Ba3 Ca1 O20 Pd4 Tb8 (I4/m) was studied in r²SCAN (remark: 4f moments left out), where its net magnetic moment equals 0.00 μB/atom. Within r²SCAN, Cl1 Ni2 Sc2 (P6₃/mmc) is found to have a net magnetic moment of 0.00 μB/atom. Within r²SCAN+rVV10, Ge1 Se1 Ti1 (P4/nmm) is found to have a net magnetic moment of 0.00 μB/atom. Ce2 N2 Po1 (C2/m) was studied in r²SCAN+rVV10, where its net magnetic moment equals 0.00 μB/atom. Bi1 La1 O1 Se2 (P4/nmm) was studied in r²SCAN+rVV10, where its net magnetic moment equals 0.00 μB/atom. Within r²SCAN, F4 Pb1 (I4/mmm) is found to have a net magnetic moment of 0.00 μB/atom. Al6 Sr1 (Cmmm) was studied in GGA-PBEsol, where its net magnetic moment equals 0.00 μB/atom. Mg2 Mn1 O6 Sb1 (P1) was studied in r²SCAN+U, where its net magnetic moment equals 0.00 μB/atom. Al1 Ru2 Sr2 (Cmce) was studied in r²SCAN, where its net magnetic moment equals 0.00 μB/atom. Pd2 Si2 Sr1 (I4/mmm) was studied in r²SCAN+rVV10, where its net magnetic moment equals 0.00 μB/atom. Within r²SCAN, Ca1 F12 P2 (R-3) is found to have a net magnetic moment of 0.00 μB/atom. Ca1 F8 Nd8 S9 (I4mm) was studied in r²SCAN (remark: 4f moments left out), where its net magnetic moment equals 0.00 μB/atom. Within r²SCAN, Mg3 Pd13 Sb2 (P4/mmm) is found to have a net magnetic moment of 0.00 μB/atom. Co1 S2 Tl1 (R-3m) was studied in r²SCAN+rVV10, where its net magnetic moment equals 0.00 μB/atom. Li1 O2 Rb1 Zn1 (I-4m2) was studied in r²SCAN, where its net magnetic moment equals 0.00 μB/atom. Bi1 Ni1 Y1 (P4/nmm) was studied in r²SCAN+rVV10, where its net magnetic moment equals 0.00 μB/atom. Ba2 Gd1 O6 Pa1 (P2₁/c) was studied in r²SCAN (remark: the magnetic order is undecided), where its net magnetic moment equals 0.00 μB/atom. Al1 Ga1 Sb2 (P-4m2) was studied in r²SCAN+rVV10, where its net magnetic moment equals 0.00 μB/atom. Within r²SCAN, Ce1 Ni1 Sn1 (Pnma) (remark: the magnetic order is undecided) is found to have a net magnetic moment of 0.00 μB/atom. Within r²SCAN, Ir1 Si2 (Fm-3m) is found to have a net magnetic moment of 0.00 μB/atom. Within GGA-PBE, Y5CuPb3 (P63/mcm) is found to have a net magnetic moment of 0.00 μB/atom. La1 N4 Nb2 (C2/m) was studied in r²SCAN, where its net magnetic moment equals 0.00 μB/atom. Cs3C8 (P-6m2) was studied in r²SCAN+rVV10, where its net magnetic moment equals 0.00 μB/atom. NiSbAs (Pbca) was studied in r²SCAN, where its net magnetic moment equals 0.00 μB/atom. Within r²SCAN, Ag2 O1 Ti2 (P-3m1) is found to have a net magnetic moment of 0.00 μB/atom. Nb2 O13 Pb3 Ta2 (Cm) was studied in r²SCAN, where its net magnetic moment equals 0.00 μB/atom. Ba2 Fe1 O6 Sn1 (I4/mmm) was studied in r²SCAN+U, where its net magnetic moment equals 0.40 μB/atom. Ag6 Ba2 S5 (P-1) was studied in r²SCAN, where its net magnetic moment equals 0.00 μB/atom. Cs2 I4 Pd1 (P4/mmm) was studied in r²SCAN+rVV10, where its net magnetic moment equals 0.00 μB/atom. H4 N2 Zn1 (I-42d) was studied in r²SCAN, where its net magnetic moment equals 0.00 μB/atom. Within r²SCAN, Cr2 Lu1 Si2 (I4/mmm) is found to have a net magnetic moment of 0.00 μB/atom. Ge1 Mg1 Rh2 (Pnma) was studied in r²SCAN, where its net magnetic moment equals 0.00 μB/atom.